adlayer of Me-amd on Al/Cu-terminated θ-CuAl2(101), 1.41 nm² cell, Me-amd: N,N'-dimethylacetamidinate
functional: r²SCAN+rVV10//rev-vdW-DF2
remark: not checked against measurements; the surface itself rearranges
adlayer energy of formation normalized per adsorbate, 2.1 adsorbates per nm², reference gases CH4, NH3 and H2: 3.41 eV
adlayer energy of formation normalized per adsorbate, 2.8 adsorbates per nm², reference gases CH4, NH3 and H2: 3.47 eV